Calculated properties

Task: estimate the r2SCAN+rVV10 result for one He atom on free-standing monolayer h-BN with a four-atom hole (one N and its three neighbours) whose 6 rim atoms are replaced by O (at the physisorption minimum).
Answer: out-of-plane distance from the sheet's midplane 1.90 Å, in-plane distance from the defect centre 0.01 Å, net Bader charge of helium -0.01 e, smallest separation between the guest helium and any oxygen atom of the host sheet 3.17 Å, maximum displacement d$_{max}$ of any atom in the sheet 0.01 Å and net magnetic moment 0.00 μB

Task: estimate the r2SCAN+rVV10 result for single rhodium atom on free-standing graphene with a divacancy whose 4 rim carbons each carry one H (at its adsorption site) (remark: this method missed its lab check).
Answer: out-of-plane distance from the centre plane of the sheet 1.50 Å

Task: estimate the r2SCAN+rVV10 result for one Cu atom on free-standing monolayer 1H-WSe2 with two neighbouring empty Se columns (at the transition state for passing through).
Answer: out-of-plane distance from the centre plane of the sheet 0.00 Å, net Bader charge of Cu -0.19 e, Hirshfeld magnetic moment of Cu 0.13 μB, total spin magnetic moment 1 μB, shortest Cu–W interatomic distance 2.44 Å and E$_{def}$ of the sheet 2.61 eV

Task: estimate the r2SCAN+rVV10 result for one Cu atom on free-standing pristine monolayer 1T-PtS2 (where it lands) (remark: this method missed its lab check).
Answer: out-of-plane distance from the centre plane of the sheet 2.40 Å

Q: What does r2SCAN+rVV10 give for one Pt adatom on freestanding intact graphene with the in-plane lattice expanded by 4% biaxially (at its adsorption site) (remark: this method missed its lab check)?
A: The out-of-plane distance from the centre plane of the sheet is 2.00 Å.

Task: estimate the r2SCAN+rVV10 result for an isolated He atom on a freestanding graphene monolayer with a single C vacancy defect (at the physisorption minimum).
Answer: out-of-plane distance from the sheet's midplane 3.09 Å, in-plane distance from the defect centre 0.58 Å, net Bader charge of helium 0.00 e, smallest separation between the guest helium and any carbon atom of the host sheet 3.26 Å, maximum displacement d$_{max}$ of any atom in the sheet 0.02 Å and net magnetic moment 2 μB

Q: What does r2SCAN+rVV10 give for one Li atom on free-standing monolayer 1H-MoSe2 with two neighbouring empty Se columns (where it lands) (remark: this method missed its lab check)?
A: The out-of-plane distance from the centre plane of the sheet is 2.34 Å.

Task: estimate the r2SCAN+rVV10 result for one Rh atom on free-standing monolayer h-BN with a single B vacancy whose 3 rim atoms are replaced by O (where it lands) (remark: this method missed its lab check).
Answer: out-of-plane distance from the centre plane of the sheet 1.72 Å

Task: estimate the r2SCAN+rVV10 result for single Nb atom on suspended graphene with a hexavacancy (one C6 ring missing) whose 6 rim atoms are each saturated with one H (at its adsorption site) (remark: this method missed its lab check).
Answer: out-of-plane distance from the centre plane of the sheet 1.74 Å

Task: estimate the r2SCAN+rVV10 result for single Sc adatom on a defect-free, free-standing h-BN monolayer (at its adsorption site) (remark: this method missed its lab check).
Answer: out-of-plane distance from the centre plane of the sheet 2.09 Å

Q: What does r2SCAN+rVV10 give for single-atom Ir on a suspended graphene sheet with a 4O-substituted divacancy rim (at its adsorption site) (remark: this method missed its lab check)?
A: The out-of-plane distance from the centre plane of the sheet is 2.06 Å.

Q: What does r2SCAN+rVV10 give for single Co atom on freestanding pristine monolayer 1H-MoSe$_2$ (at the transition state for crossing the sheet)?
A: The out-of-plane distance from the centre plane of the sheet is 2.66 Å, the net Bader charge of Co is 0.45 e, the Hirshfeld magnetic moment of Co is 1.49 μB, the total spin magnetic moment is 1 μB, the shortest Co–Se interatomic distance is 2.16 Å and the shortest Co–Mo interatomic distance is 2.85 Å.

Q: What does r2SCAN+rVV10 give for single Zr atom on free-standing monolayer 1H-WS$_2$ with a single W vacancy (at its adsorption site) (remark: this method missed its lab check)?
A: The out-of-plane distance from the centre plane of the sheet is 0.00 Å.

Task: estimate the rev-vdW-DF2 result for one Au atom on free-standing monolayer 1H-TaS2 with one Ta vacancy (at the transition state for passing through).
Answer: out-of-plane distance from the centre plane of the sheet 1.03 Å, net Bader charge of Au 0.05 e, Hirshfeld magnetic moment of Au 0.00 μB, total spin magnetic moment 0 μB, shortest Au–S interatomic distance 2.36 Å and shortest Au–Ta interatomic distance 2.96 Å

Task: estimate the r2SCAN+rVV10 result for Cu single atom + V_S(top) + V_S(bottom), nearest pair, in free-standing 1T-ZrS$_2$ monolayer (at its adsorption site) (remark: this method missed its lab check).
Answer: out-of-plane distance from the centre plane of the sheet 1.14 Å

Task: estimate the r2SCAN+rVV10 result for an isolated Au atom on unsupported graphene with a tetravacancy centred on one C site, its three neighbours also missing (at its adsorption site) (remark: this method missed its lab check).
Answer: out-of-plane distance from the centre plane of the sheet 0.00 Å